Calculated properties

The (0001) intrinsic stacking fault with ...ABABCACA... stacking in gallium(III) nitride (P6_3mc) (ε_∥ = −2% (biaxial, in-plane, tension positive)) was studied in DFT-r2SCAN, where its dilatation normal to the fault plane equals 0.006 Å and its change in electron potential energy across the fault in the direction of the cation face equals -0.132 eV.
a parallel bilayer of MoSe2 sliding from AbA BcB to AbA CaC stacking (under a vertical pressure of 1 GPa, sites lettered from the bottom, anions in capitals) was studied in DFT (LDA) (remark: not checked against measurements), where its E_DW (shear wall, FK model) equals 1.230 eV/nm, its γ_DW (tensile, Frenkel-Kontorova) equals 1.956 eV/nm and its FK-model width of a tensile domain boundary equals 4.67 nm.
A complex of hydrogen in an interstitial position and hydrogen in an interstitial position in HZO (Pc) (polar orthorhombic phase, Hf and Zr in alternate (001) planes, charge -1, spin 1/2, about C1 symmetry, nucleus: Zr with 1 H at 2.10 Å and 7 O at 2.10 to 2.37 Å, with the most spin) was studied in DD-PBE0 on HSE06 geometries (remark: not checked against measurements; this charge is never the stable one), where its ⁹¹Zr quadrupole coupling constant C_Q equals 29.8 MHz.
Hg2Na (P6/mmm) (relaxed using the r2SCAN functional) was studied in r²SCAN + spin-orbit coupling (remark: the lattice has imaginary phonons at 295 K in one or more functionals), where its ballistic conductance per unit area across the (0001) plane equals 0.666 ×10¹⁵ S/m², its ballistic conductance per unit area across the (10-10) plane equals 0.517 ×10¹⁵ S/m², its ballistic conductance per unit area across the (11-20) plane equals 0.514 ×10¹⁵ S/m² and its ballistic conductance per unit area across the (10-11) plane equals 0.596 ×10¹⁵ S/m².
wurtzite AlN doped with 8.33% Sc on the cation sites ((0001) epitaxial film, -3% biaxial strain, alloy modeled by one Al44Sc4N48 SQS) was studied in DFT-r2SCAN (remark: the same calculation in r2SCAN+rVV10 missed its lab check), where its high-frequency relative permittivity ε_∞ perpendicular to c equals 4.33 and its ε_zz^∞ (z ∥ c) equals 4.58.
Within HSE06-D3(BJ)//r²SCAN+rVV10, the reaction C6H13S* → C6H12 + S* + H* at a full inhibitor layer of hexanethiol (bound by HexSH + OH* → C6H13S* + H2O; 4.2 per nm²) on non-crystalline HfO2 with 6.7 surface OH groups per square nanometer (A = 1.19 nm² per cell) (remark: r2SCAN+rVV10 missed its lab check on layers' densities and losses; one patch of a glass that a learned potential made) is found to have an E_a of 2.24 eV, a reaction energy before product desorption of 0.92 eV, an energy change of reaction, with the gaseous product released from the surface of 1.95 eV and an energy cost of desorbing the volatile by-product of 1.03 eV.
gaseous WO2H2 (name: dihydridodioxotungsten) was studied in ωB97M-V without VV10//ωB97X-D3(BJ) (remark: not checked against measurements), where its mean electronic polarisability at zero frequency equals 6.71 Å³.
HgSnSr (P6_3mc) (relaxed using the r2SCAN functional) was studied in PBEsol + Boltzmann transport with a constant mean free path (remark: the same calculation in r2SCAN missed its lab check), where its apparent carrier conc. n_Hall at 295 K (from magnitude of avg. R_H) equals 0.124 ×10²² cm⁻³ and its 295 K Hall mobility per nm of MFP equals 7.06 cm²/(V s).
Within DFT-r2SCAN, an O atom (bonded to 2 In and 1 Zn; to 2 In and 2 Zn without the defect; 3.11 Å from the defect) at an O vacancy (charge 0; the missing O was bonded to 2 In and 1 Ga; nearest metals In at 1.5 Å, In at 1.6 Å, Ga at 2.9 Å, Ga at 3.1 Å and In at 3.4 Å) in amorphous phase of In-Ga-Zn-O with 3:1:2 cation stoichiometry (remark: such values missed their lab check; a learned potential made the glass; it may ionize in a larger cell; includes a lasting rearrangement of the glass) is found to have a ¹⁷O QCC (C_Q) of 4.72 MHz and an electric field gradient asymmetry parameter of 0.50.
Within rev-vdW-DF2 with spin-orbit coupling, a parallel bilayer of H-MoTe2 in AbA BcB stacking (sites lettered from the bottom, anions in capitals, doped by two symmetric gates, carriers at 300 K, atoms held fixed) (remark: not checked against measurements; rough if the carriers fill a light pocket) is found to have a Fermi level relative to the valence band maximum at a hole density of 3×10¹³ cm⁻² of -39 meV, a Fermi level relative to the valence band maximum at a hole density of 1×10¹³ cm⁻² of -5 meV, a Fermi level relative to the valence band maximum at a hole density of 0.3×10¹³ cm⁻² of 28 meV, a μ − E_CBM at an areal electron density of 0.3×10¹³ cm⁻² of -73 meV, a μ − E_CBM at an areal electron density of 1×10¹³ cm⁻² of -39 meV and a μ − E_CBM at an areal electron density of 3×10¹³ cm⁻² of -5 meV.
Within RPBE//rev-vdW-DF2, the reaction NH2NH* → NH2N* + H* on Ru(10-15) is found to have a forward activation barrier from the adsorbed reactant of 1.08 eV.
Within r²SCAN molecular dynamics, one impact of a neutral 15 eV Ar atom on (100)-oriented Si slab with a 2×1 reconstruction and every dimer atom singly terminated by Br (incident along the normal, on a line that passes 0.93 Å from Br 2.1 Å above the top and 0.70 Å from Si at the top, slab at 0 K, depths below the host's highest atom, negative above it) (remark: one trajectory, not a mean) is found to have a slab kinetic energy at 51 fs of 7.63 eV, a slab kinetic energy at 63.3 fs of 7.51 eV, a slab kinetic energy at 76 fs of 6.77 eV, a slab kinetic energy at 90.4 fs of 6.61 eV, a slab kinetic energy at 123.4 fs of 6.01 eV and a slab kinetic energy at 138.4 fs of 4.76 eV.
The reaction MoO2(acac)2 → C10H13MoO6* + H* (by C-H scission; MoO2(acac)2 = bis(acetylacetonato)dioxomolybdenum) at a full inhibitor layer of aniline (bound by aniline → C6H6N* + ½ H2; 2.6 per nm²) on clean Mo(110) surface (10 Pa gas pressure, 1.54 nm² cell) was studied in transition-state theory on rev-vdW-DF2//r²SCAN+rVV10 (remark: not checked against measurements; a product has no bond to the surface, and might desorb; assumes that the H is carried off; with estimated vibrations), where its log10 of the net rate per site in s⁻¹ at 150 °C, ignoring competing reactions equals -9.7, its log10 of the net rate per site in s⁻¹ at 250 °C, ignoring competing reactions equals -8.9 and its log10 of the net rate per site in s⁻¹ at 350 °C, ignoring competing reactions equals -8.3.
An O atom (neighbours Ga at 1.82 Å (which has 4 O), Zn at 1.85 Å (4 O), In at 2.22 Å (4 O); 3.37 Å from the defect) at an O vacancy (charge 0; the missing O was bonded to 3 In and 1 Ga; nearest metals Ga at 1.5 Å, In at 1.8 Å, In at 2.3 Å, In at 2.8 Å and In at 3.8 Å) in amorphous phase of In-Ga-Zn-O with 4:1:1 cation stoichiometry (broadening of 1 eV, energy axis shifted so the ZnO peak matches experiment) was studied in r²SCAN with a full core hole (remark: such values missed their lab check; a learned potential made the glass), where its photon energy at which the O K-edge absorption cross section first reaches 0.25 Mb equals 531.82 eV, its center of gravity of the O K-edge absorption from 528 to 548 eV equals 538.81 eV, its oxygen K-edge absorption peak energy (1st of 6 peaks) equals 533.1 eV, its position of the 2nd of 6 oxygen K-edge absorption peaks equals 534.9 eV, its E_peak (O K-edge absorption, peak 3 of 6) equals 536.7 eV and its energy position of peak 4 of 6 in the O K-edge X-ray absorption near-edge structure equals 538.7 eV.
A surface O atom (bonded to H and Si, and to Hf of the adsorbate; donating an H bond to O; level with the adsorbate-free surface's top heavy atom) beside the adsorbed product of the step O-HfCl3* + H2Se → O-HfCl2(SeH)* + HCl (earlier: HfCl4 binds at O-H and loses Cl as HCl) on α-cristobalite SiO2(101) surface with 4.9 single silanol groups per nm² (surface coverage 0.61 nm⁻²) was studied in r²SCAN ΔSCF on r²SCAN+rVV10 geometries (remark: its lab check passed, but had no case like this; the product may have lower forms), where its E_B(O 1s) (adsorbate-free surface E_vac = 0, calibrated to one experimental line) equals 539.43 eV, its O 1s binding energy shift relative to the substrate peak equals 1.46 eV, its initial-state component of the O 1s binding energy shift with respect to the substrate line equals 1.39 eV and its final-state (screening) contribution to the O 1s binding energy shift from the substrate line equals 0.07 eV.
Within DFT-HSE06, a Si atom (bonded to 3 O at 1.63 to 1.64 Å and 1 Si at 2.30 Å; 1.4 Å from the defect's centre; 3.8 Å into the amorphous SiO2 from the interface) at an O vacancy (charge 0; 3.5 Å into the amorphous SiO2 from the interface) in a stack of monoclinic HfO2(001) on amorphous SiO2 (remark: one small model of the interface) is found to have a q_Si (IAO, ground state) of 1.35 e.
an isolated Ca⁰–Sc⁰ atom pair (lowest-energy state found, μ > 0 for Sc(δ+) polarity) was studied in scalar-relativistic r²SCAN, where its permanent dipole moment (PDM) at R = 0.2 Å equals -0.66 D, its permanent dipole moment (PDM) at R = 0.25 Å equals -0.50 D, its permanent dipole moment (PDM) at R = 0.3 Å equals -0.63 D, its permanent dipole moment (PDM) at R = 0.35 Å equals -0.66 D, its permanent dipole moment (PDM) at R = 0.4 Å equals 0.47 D and its permanent dipole moment (PDM) at R = 0.45 Å equals 1.55 D.
nickel monoboride (Cmcm) (setting with a shortest and b longest) was studied in RPBE + Boltzmann transport with electron-phonon scattering (remark: the same calculation in r2SCAN missed its lab check), where its phonon-limited electrical resistivity along a at 295 K equals 13.4 μΩ·cm, its electron-phonon resistivity at 295 K along [010] equals 10.7 μΩ·cm, its c-axis phonon-limited resistivity at 295 K equals 9.46 μΩ·cm, its phonon-limited electrical resistivity at 295 K from the direction-averaged conductivity equals 10.9 μΩ·cm and its electron mean free path λ at 295 K, from the ρλ product and the phonon-limited resistivity equals 10.4 nm.
a single Cu adatom on Ta(110) with Si in a quarter of its top layer was studied in r²SCAN+rVV10 (remark: the added element's arrangement is assumed), where its exchange-reaction energy with a surface atom equals 0.150 eV.
the gas-phase dissociation RuCp(SiH3)(CO)2⁻ → Ru(SiH3)(CO)2⁻ + Cp was studied in ωB97M-V//ωB97X-D3(BJ) (remark: not checked against measurements), where its dissociation energy at 0 K equals 3.02 eV.
a single La atom inserted into the a-Si:H network at 10 at.% H (averaged over cells with only the lowest-energy site of each counted) was studied in PBEsol on r²SCAN geometries (remark: not checked against measurements; a learned potential made the glass; this method may prefer other sites), where its E(3+/+) - E_VBM equals 0.01 eV.
Within DFT-r2SCAN, an O vacancy decorated with NH near the interface of amorphous HfO2 on amorphous InGaZn4O7 (a-InGaZn4O7 side of interface 1, d = 0.6 Å) (remark: one site in one model; a nearby site is lower; a lower state of another sort isn't counted; includes a wider rearrangement of the stack; a lower structure may be missing; not checked against measurements) is found to have a binding energy with respect to the gas-phase NH radical (positive when bound) for a Fermi level in the middle of the amorphous InGaZn4O7 band gap of 2.92 eV and a binding energy with respect to the gas-phase NH radical (positive when bound) for E_F at the conduction band edge of amorphous InGaZn4O7 of 4.24 eV.
the transfer of one hydrogen atom from HCN* to the surface, leaving CN*, on NiAl(110) (Al/Ni-terminated, 7.5 preadsorbed Al(CH3)/nm²) (in-plane cell area 0.94 nm²) was studied in optB88-vdW//rev-vdW-DF2 (remark: the same calculation in rev-vdW-DF2 missed its lab check on clean surfaces' barriers; an adsorbed state may be short-lived; the barrier may be too high, as the path starts above the reactants' lowest state; the saddle has no imaginary mode on a rigid slab; the layer rearranges into a higher form than its reference, and a lower one may exist), where its forward activation barrier from the adsorbed reactant equals 2.06 eV.
Within LAK + defect scattering theory, carbon in an interstitial position in palladium monosilicide (Pnma) (remark: not checked against measurements) is found to have an isotropic average of the dilute-limit defect resistivity per at.% of 29.6 μΩ cm per at.%.
A C atom (bonded to 2 F and C, and to Ir of the surface; one of 2 alike) of intact adsorbed hexafluorobutadiene on clean Ir(111) surface (surface coverage 0.98 nm⁻²) was studied in r²SCAN on r²SCAN+rVV10 geometries, where its ground-state q_Bader(C) equals 1.07 e, its Bader charge of C with the core hole (hole charge included) equals 0.26 e and its core-hole-induced increase in the adsorbate's Bader electron count (overestimates CT) equals 0.91.
Ni(CO)3⁻ formation through loss of neutral CO in DEA to gaseous Ni(CO)4 was studied in B2GP-PLYP-D3(BJ)//ωB97X-D3(BJ) (remark: not checked against measurements; the double hybrid and the other functionals disagree; spin-contaminated), where its 0 K thermochemical limit for the reaction equals 0.78 eV.
Within RPBE, Rh3Sc (Pm-3m) (remark: not checked against measurements) is found to have a ballistic conductance per unit area across the (001) plane of 1.01 ×10¹⁵ S/m², a ballistic conductance per unit area across the (110) plane of 0.970 ×10¹⁵ S/m², a ballistic conductance per unit area across the (111) plane of 0.971 ×10¹⁵ S/m² and a ballistic conductance per area, mean over all planes of 0.986 ×10¹⁵ S/m².
Within ωB97M-V//r²SCAN+rVV10, a freestanding MoS2 monolayer with adsorbed GaCl3 (adsorbed as the whole molecule, 0.72 per square nanometre) (remark: not checked against measurements; counts from the monomer, though the vapour can be largely dimers) is found to have a ΔE_ads (negative means binding) of -0.70 eV.
the gas-phase electron-impact dissociative ionization e + Co(CO)(NO)(OH2) → Co(CO)(NO)⁺ + H2O + 2e was studied in ωB97M-V//ωB97X-D3(BJ) (remark: not checked against measurements; unsure, as CCSD(T) disagrees; spin-contaminated), where its 0 K thermochemical limit for the reaction equals 7.94 eV.
the third transition state of the Si-N cleavage reaction in the aqueous etching of SiCN by H3PO4 (modeled with the Si(NH2)3-NHCH3 cluster) (3 further explicit waters, etchant at 1 mol/L, associative path; at this point: Si-O forms) was studied in B3LYP-D4/C-PCM, where its d(Si–N) for the bond to the leaving group equals 1.931 Å, its modulus of the imaginary frequency ω_i equals 162 1/cm, its d(Si–O) of the forming bond equals 2.396 Å and its angle between the forming bond and the leaving-group bond equals 75 °.
Within harmonic transition-state theory on optB88-vdW//rev-vdW-DF2, BHBr2* dissociation to BBr2* + H* at the (110) surface of tungsten (remark: the same calculation in rev-vdW-DF2 missed its lab check on barriers) is found to have a log10 of the forward rate coefficient in s⁻¹ at 200 °C of 9.0, a log10 of the forward rate coefficient in s⁻¹ at 300 °C of 9.9, a log10 of the forward rate coefficient in s⁻¹ at 400 °C of 10.5, a log10 of the reverse reaction rate per site in s⁻¹ at unit coverages and 300 °C of 10.1 and a log10 of the reaction probability per gas-surface collision at 300 °C of 0.0.
Within r²SCAN with semicore states, an O atom (bonded to 2 In and 1 Zn at 1.89 to 2.06 Å) (the lower in coupling of 2 such) in InGaZnO4 (amorphous, quench rate = 3 K/ps) (quenched sample no. 3, free of defects) (remark: such values missed their lab check; a learned potential made the glass) is found to have a ¹⁷O QCC (C_Q) of 4.52 MHz.